First-principles data

At the HSE06 on r²SCAN+rVV10 geometries level, the antipolar Pbca phase of Hf0.75Zr0.25O2 with Gd substituted on 6.25% of the cation sites and 1.56% of the O sites vacant for charge compensation (stress-free, one quasi-random Hf23Zr7Gd2O63 cell) (remark: not checked against measurements) shows a relative energy with respect to the ferroelectric Pca2_1 phase of -8.9 meV per formula unit.
At the r²SCAN level, cubic Cu in Fm-3m (in shear on (111) along [1-10], other stresses relaxed) shows a minimum acoustic wave modulus ρv_min² (10.5% shear strain) of 10.0 GPa.
According to r²SCAN+rVV10, the etch step (*Si)GeCl3 + *Si-Cl → *Si-*Si + GeCl4(g), where the two that stay were already bonded before the step (GeCl4 leaving, with a neighbour's Cl; once the site has reacted with 2 HCl) on Si0.5Ge0.5(100)-(2×1), with one Cl on each dimer atom (at the Ge that starts bonded to Cl at 2.15, Cl at 2.16, Cl at 2.16 and Si at 2.45 Å, whose 2.45 Å bond breaks, 1.22 nm² cell) (remark: includes the strain of a crowded layer; its k-points omit Γ, so the gap may be too wide; may include the relief of strain in an etched pit; one random arrangement of the alloy) has an E_HOMO of the reacted slab (E_vac = 0, any gas product removed) of -6.29 eV and an E_LUMO − E_vac of the slab (after the step, any gaseous product desorbed) of -5.24 eV.
According to r²SCAN ΔSCF on r²SCAN+rVV10 geometries, a C atom (in C2H6In; bonded to 3 H and In; C-In 2.14 Å) of the adsorbed product of the step O-H* + InMe3 → O-InMe2* + CH4 on hydroxylated bixbyite In2O3(111), with 3.4 bridging OH per nm² (coverage 0.56 per nm²) (remark: not checked against measurements; the product may have lower forms) has a ΔBE(C 1s) vs. C bonded to 3 H and In in InMe3(g) of -1.46 eV, an initial state contribution to the C 1s XPS shift relative to C bonded to 3 H and In in InMe3 vapour of -0.42 eV and a screening part of the carbon 1s chemical shift, ref. C bound to 3 H and In in gaseous TMIn of -1.04 eV.
According to r²SCAN, Nb solute in hexagonal ZrB2 in P6/mmm (rich limits set by the pure elements or spontaneous vacancies, ignoring other compounds) (remark: not checked against measurements; may not be converged with the cell's size; this route is in doubt) has an activation energy for interstitial diffusion at equilibrium under Zr-rich conditions, referenced to the most stable site of 13.77 eV and an activation energy for interstitial diffusion at equilibrium under B-rich conditions, referenced to the most stable site of 16.97 eV.
At the HSE06-D3(BJ)//r²SCAN+rVV10 level, the reaction P2(g) → P2* (adsorption of a growth species) on clean InAs(111)B-(2×2) surface (1.92 nm² cell) (remark: not checked against measurements; a bond of the slab itself opens) shows an energy change on adsorption ΔE of -1.08 eV.
According to RPBE, a single Cu adatom at a B step (with a triangular microfacet) of Ag(111) (remark: the same calculation in r2SCAN+rVV10 missed its lab check on barriers) has an upper-terrace diffusion barrier (hopping) of 0.070 eV, a hop barrier for an adatom attached at the step's foot, moving along the step of 0.240 eV, an E_hop for descent over the step (from the upper edge) of 0.315 eV, an Ehrlich–Schwoebel barrier for hopping (step-descent saddle energy minus terrace saddle energy) of 0.225 eV, a step-descent barrier by exchange, from the upper step edge of 0.123 eV and an Ehrlich–Schwoebel barrier for exchange (step-descent saddle energy minus terrace saddle energy) of 0.033 eV.
According to transition-state theory on rev-vdW-DF2 on r²SCAN+rVV10 geometries, one Ar atom in amorphous phase of LaAlO3 (remark: not checked against measurements; a learned potential made the glass; uncertain by an order of magnitude or more; a real film may be far more permeable; in some cells one of the path's saddles is unconfirmed, so the barrier may be too low) has a log10 of the permeability coefficient in mol/(m·s·Pa) at infinite dilution and 25 °C, median over 5 simulation cells of -69.1, a log10 of the permeability coefficient in mol/(m·s·Pa) at infinite dilution and 200 °C, median over 5 simulation cells of -48.9 and a log10 of the permeability coefficient in mol/(m·s·Pa) at infinite dilution and 400 °C, median over 5 simulation cells of -38.7.
At the HSE level, an O vacancy capturing one H in amorphous In-Y-O (In:Y = 5:1) (mean over sites) (remark: a learned potential made the glass; not checked against measurements; in r2SCAN it would probably ionise first at some sites) shows a lowest saddle-point energy relative to the metal-bound H state for a single hop to a hydroxyl, q = +1 of 1.16 eV and a lowest E_m for one H jump from metal to metal, charge +1 of 1.33 eV.
At the r²SCAN+rVV10 on r²SCAN geometries level, borosilicate glass with 4 B per 15 Si and one extra Ca atom (charge 0, mean over cells' lowest sites) (remark: not checked against measurements; the glass is a bond-switching model) shows a solution energy referenced to bulk Ca of -1.02 eV and a solution energy relative to a free Ca atom of -3.25 eV.
According to rev-vdW-DF2//r²SCAN+rVV10, a neutral Ga atom on Si's site in clean Si(001)-2×1 at an in-plane strain of −3.0% (2.22 nm² cell) (remark: r2SCAN+rVV10 missed its lab check; may include the trapping of the dopant's carrier) has a layer-9-to-layer-6 segregation energy, negative values favour segregation of -0.03 eV.
According to r²SCAN+rVV10, a Cl atom (in Cl2Sb; bonded to Sb; one of 2 alike) of the adsorbed product of the step O-H* + SbCl3 → O-SbCl2* + HCl on (101) face of alpha-cristobalite SiO2 carrying 4.9 hydroxyls per square nanometre as single silanols (coverage 0.61 per nm²) (remark: the product may have lower forms) has a Cl-Sb bond distance of 2.36 Å and a height above the topmost non-hydrogen atom of the adsorbate-free surface of 2.3 Å.